First-principles data

Crystal, Symmetry, Case, Method, Remark, Result
BiCoO(PO4), P2_1/c, -, r²SCAN+U, -, mean on site force constant (Bi) 212 N/m; mean on site force constant (Co) 165 N/m; mean on site force constant (P) 961 N/m; mean on site force constant (O) 290 N/m
CaGaAlSe4, P4/nbm, absolute temperature 600 K, r²SCAN+rVV10, -, median speed (heat carriers along the worst direction) 1.6 km/s; median lifetime (heat carriers along the worst direction) 3.9 ps
CaLa2O4, Pnma, -, r2SCAN, has imaginary modes, most imaginary phonon frequency -51 cm-1; highest phonon frequency 572 cm-1; highest longitudinal phonon frequency at gamma 572 cm-1
CaLa2S2F4, I4/mmm, -, r2SCAN, -, isochoric specific heat at 298 K 0.445 J/(g K)
Ga8As7N, F-43m, -, r2SCAN, without LO-TO splitting, highest zone-center phonon frequency 397 cm⁻¹
Al4CO4 (aluminium tetraoxycarbide), Cmc2_1, n-type conduction, r²SCAN+SOC, -, Seebeck coefficient at 900 K (doping 1e+18 per cm³) -519 μV/K; Seebeck coefficient at 900 K (doping 1e+19 per cm³) -322 μV/K; Seebeck coefficient at 900 K (doping 1e+20 per cm³) -144 μV/K
HfGeMoO6, P4_2nm, -, r²SCAN+U, has imaginary modes; without LO-TO splitting, highest zone-center phonon frequency 814 cm⁻¹
KAuCl4 (potassium chloroaurate), P2_1/c, mobile holes (h⁺), r²SCAN+SOC, "The undoped crystal's own electrons and holes change the coefficient by 10 μV/K or more up to 10¹⁸ per cm³ at 900 K, and the second set's often at heavier doping and lower temperature too. Those values hang on the gap, and on giving electrons and holes the same relaxation time. r2SCAN usually makes a gap too narrow. HSE06 gives these bands a gap of 2.59 eV; The holes are so heavy that they may hop rather than move in bands, which the calculation assumes", Seebeck coefficient at 600 K (doping 1e+18 per cm³) 733 μV/K; Seebeck coefficient at 600 K (doping 1e+19 per cm³) 535 μV/K; Seebeck coefficient at 600 K (doping 1e+20 per cm³) 336 μV/K; Seebeck coefficient at 600 K (doping 1e+21 per cm³) 141 μV/K
SrCoF5, C2/c, -, r²SCAN+U and HSE06, -, strongest infrared line 573 cm-1; strongest infrared line's intensity 664 km/mol; total infrared intensity 2093 km/mol; highest polar longitudinal frequency 685 cm-1
Cs4RuO4, C2/m, absolute temperature 300 K, r²SCAN+rVV10, -, cubic forces at classical thermal displacements percent of harmonic 25; four phonon percent of heat carrying phonons scattering 19; tunnelling percent of conductivity 17
Cu2CrS4, I-42m, n-type conduction, HSE06+SOC, -, Seebeck coefficient at 900 K (doping 1e+18 per cm³) -326 μV/K; Seebeck coefficient at 900 K (doping 1e+19 per cm³) -605 μV/K; Seebeck coefficient at 900 K (doping 1e+20 per cm³) -416 μV/K; Seebeck coefficient at 900 K (doping 1e+21 per cm³) -228 μV/K
NaTbO2, I4_1/amd, mobile holes (h⁺), r²SCAN+SOC, -, highest power factor over relaxation time (300 K) 58 ×10¹⁰ W/(m K² s); highest power factor over relaxation time (600 K) 84 ×10¹⁰ W/(m K² s); highest power factor over relaxation time (900 K) 88 ×10¹⁰ W/(m K² s)
CaFe2O4, Cmcm, -, r²SCAN+U, -, vibrational free energy (50 K) 63 meV/atom; vibrational free energy (100 K) 62 meV/atom; vibrational free energy (200 K) 54 meV/atom; vibrational free energy (298 K) 39 meV/atom; vibrational free energy (600 K) -45 meV/atom; vibrational free energy (1000 K) -212 meV/atom
GdS2 (gadolinium disulfide), P2_1/c, absolute temperature 300 K, r2SCAN, -, lattice thermal conductivity within one 100 nm grain (a) 1.8 W/(m K); lattice thermal conductivity within one 100 nm grain (b) 2.3 W/(m K); lattice thermal conductivity within one 100 nm grain (c) 2.1 W/(m K)
AuAlSe2, P4_2/m, mobile holes (h⁺), HSE06+SOC, -, Seebeck coefficient at 900 K (doping 1e+18 per cm³) 661 μV/K; Seebeck coefficient at 900 K (doping 1e+19 per cm³) 463 μV/K; Seebeck coefficient at 900 K (doping 1e+20 per cm³) 269 μV/K; Seebeck coefficient at 900 K (doping 1e+21 per cm³) 103 μV/K
Na2Ni(SeO4)2·2H2O, P-1, -, r²SCAN+U, -, formation energy -1.26 eV per atom
rhombohedral perovskite lanthanum aluminium oxide, -, "Al 2p core level, reference: aluminium, in space group 225", r2SCAN, -, binding energy from the valence band top 71.80 eV; binding energy shift -0.90 eV; initial state part of the shift -3.03 eV; screening part of the shift 2.14 eV
TlSbP2S6, P2_1, -, r²SCAN and r²SCAN+rVV10, -, static dielectric constant 17.1
Sc4Sn2CN, P-3m1, -, PBEsol+SOC, -, resistivity at 300 K (a) 13 μΩ cm; resistivity at 300 K (c) 240 μΩ cm
YI3 (yttrium triiodide), R-3, -, r²SCAN+rVV10, -, mean on site force constant (Y) 114 N/m; mean on site force constant (I) 56 N/m
AlGeTe3, P-31m, -, r²SCAN and r²SCAN+rVV10, -, electronic permittivity 10.5; ionic permittivity 3.64; refractive index 3.24; birefringence 0.984; reflectance below the gap 0.279; electronic polarisability 27.1 Å³ per formula unit
InAl3Te4, P6_3mc, -, HSE06+SOC, -, undoped Seebeck coefficient with scattering by density of states (600 K) 779 μV/K; undoped Seebeck coefficient with scattering by density of states (900 K) 527 μV/K
MgP2O6 (magnesium metaphosphate), C2/c, -, r2SCAN, -, strongest infrared line 887 cm-1; strongest infrared line's intensity 1479 km/mol; total infrared intensity 6561 km/mol; highest polar longitudinal frequency 1353 cm-1
InGa3N4, Cm, -, r2SCAN, -, "rms displacement along one axis (N, 0 K) 4.9 pm; rms displacement along one axis (N, 300 K) 6.5 pm; rms displacement along one axis (Ga, 0 K) 3.6 pm; rms displacement along one axis (Ga, 300 K) 6.1 pm; rms displacement along one axis (In, 0 K) 3.3 pm; rms displacement along one axis (In, 300 K) 6.4 pm"
C9H20Br5N, I-4, -, r²SCAN+rVV10 and r²SCAN, -, elastic constant (C11) 17.0 GPa; elastic constant (C12) 12.5 GPa; elastic constant (C13) 9.7 GPa; elastic constant (C33) 19.6 GPa; elastic constant (C44) 4.1 GPa; elastic constant (C66) 7.0 GPa
stibioclaudetite (SbAsO3), -, n-type conduction, HSE06+SOC, -, Seebeck coefficient at 900 K (doping 1e+18 per cm³) -711 μV/K; Seebeck coefficient at 900 K (doping 1e+19 per cm³) -513 μV/K; Seebeck coefficient at 900 K (doping 1e+20 per cm³) -318 μV/K; Seebeck coefficient at 900 K (doping 1e+21 per cm³) -139 μV/K
Pt2In3, P-3m1, absolute temperature 300 K, r2SCAN, -, cubic forces at classical thermal displacements percent of harmonic 22; four phonon percent of heat carrying phonons scattering 9; tunnelling percent of conductivity 5
α-dysprosium sesquisulfide, -, absolute temperature 300 K, r2SCAN, -, median speed (heat carriers along the worst direction) 1.8 km/s; median lifetime (heat carriers along the worst direction) 12 ps
Ag2ZnO4, I4_1/a, -, r²SCAN+SOC, "The undoped crystal's own electrons and holes change the coefficient by 10 μV/K or more up to 10¹⁹ per cm³ at 900 K, and the second set's often at heavier doping and lower temperature too. Those values, of which some even have their sign reversed, hang on the gap, and on giving electrons and holes the same relaxation time. r2SCAN usually makes a gap too narrow. HSE06 gives these bands a gap of 2.18 eV", "undoped conductivity over relaxation time (a, 600 K) 0.0010 ×10¹⁸ per Ω m s; undoped conductivity over relaxation time (a, 900 K) 0.042 ×10¹⁸ per Ω m s; undoped conductivity over relaxation time (c, 600 K) 0.00077 ×10¹⁸ per Ω m s; undoped conductivity over relaxation time (c, 900 K) 0.033 ×10¹⁸ per Ω m s"
GaAsO3, Cm, -, r2SCAN, -, mean longitudinal polar phonon 72 meV
Ti4NiZn, P4/mmm, -, r2SCAN, -, resistivity at 300 K (a) 38 μΩ cm; resistivity at 300 K (c) 78 μΩ cm
BaBi2Ga2O7, C2, -, r2SCAN, -, strongest infrared line 587 cm-1; strongest infrared line's intensity 1172 km/mol; total infrared intensity 7222 km/mol; highest polar longitudinal frequency 774 cm-1